Simulation summary

According to DFT (r2SCAN), In2AuCa (Cmcm) has a Ca a-axis RMS displacement at 298 K of 0.107 Å, a root mean square displacement (RMSD) of Ca along the crystallographic b axis at 298 K of 0.103 Å, an rms vibrational amplitude of calcium in the c direction at 298 K of 0.125 Å, an Au a-axis RMS displacement at 298 K of 0.095 Å, a root mean square displacement (RMSD) of Au along the crystallographic b axis at 298 K of 0.106 Å and an rms vibrational amplitude of gold in the c direction at 298 K of 0.109 Å.

According to DFT (r2SCAN), Sn2Ru3Nb2 (R3m) (remark: without LO-TO splitting) has a top zone-centre optical mode of 236 cm^-1.

At the DFT (r2SCAN) level, tantalum(III) nitride (I41md) shows a calculated smallest direct gap including spin–orbit coupling (SOC) of 0.67 eV.

At the DFT (r2SCAN) level, CsCl-type nickel monosilicide shows a median phonon energy weighted by contribution to the resistivity at 77 K of 11 meV.

At the r²SCAN+rVV10 level, cadmium(II) sulfide (P63mc) shows a vibrational contribution to the free energy at 50 K of 31 meV atom⁻¹, a vibrational contribution to the free energy at 100 K of 26 meV atom⁻¹, a vibrational contribution to the free energy at 200 K of 3 meV atom⁻¹, a vibrational contribution to the free energy at 298 K of -29 meV atom⁻¹, a vibrational contribution to the free energy at 600 K of -172 meV atom⁻¹ and a vibrational contribution to the free energy at 1000 K of -420 meV atom⁻¹.

According to r²SCAN+U and HSE06, MnZn3O4 (Pmn21) has a centre of the most intense infrared absorption band of 371 cm^-1, a maximum IR mode intensity of 1389 km/mol, a total infrared absorption intensity of 4129 km/mol and a highest polar longitudinal optical phonon frequency of 584 cm^-1.

According to DFT (r2SCAN), Mg2Si2As3P (C2) has a highest polar longitudinal optical phonon frequency of 475 cm^-1.

According to r²SCAN with spin–orbit coupling, free carriers (electrons) in magnesium silicofluoride (R-3) has a 900 K Seebeck coefficient when doped to 1e+18 carriers per cubic centimeter of -563 uV/K, a 900 K Seebeck coefficient when doped to 1e+19 carriers per cubic centimeter of -366 uV/K and a 900 K Seebeck coefficient when doped to 1e+20 carriers per cubic centimeter of -179 uV/K.

At the DFT (r2SCAN) level, discandium trisulfide (Fddd) shows a wavenumber of the most intense Raman band of 269 cm^-1, a percentage share of the strongest Raman line in the spectrum's area of 33, a Raman scattering efficiency S of the strongest mode of 860 ×10⁻⁹ per cm per sr, a Raman efficiency summed over all modes of 2600 ×10⁻⁹ per cm per sr and a mean ε∞ of 7.08.

According to r²SCAN+rVV10, SnBeAg2Se4 (I-42m) has an average phonon frequency of 163 cm^-1, a Debye temperature ΘD based on the mean phonon frequency ⟨ω⟩ of 313 K, a maximum phonon gap width Δω_max of 175 cm^-1, a zero-point energy of 30.3 meV atom⁻¹ and a specific heat cv at 298 K of 0.281 J/(g K).

According to HSE06 with spin–orbit coupling, free carriers (electrons) in mercury titanate (R-3c) has a 600 K Seebeck coefficient when doped to 1e+18 carriers per cubic centimeter of -486 uV/K, a 600 K Seebeck coefficient when doped to 1e+19 carriers per cubic centimeter of -291 uV/K, a 600 K Seebeck coefficient when doped to 1e+20 carriers per cubic centimeter of -120 uV/K and a 600 K Seebeck coefficient when doped to 1e+21 carriers per cubic centimeter of -63 uV/K.

At the DFT (r2SCAN) level, lead metaarsenite (P21/c) (at T = 600 K) shows an ω at 50% κph accumulation (100 nm grains) of 29 cm^-1 and an ω at 90% κph accumulation (100 nm grains) of 627 cm^-1.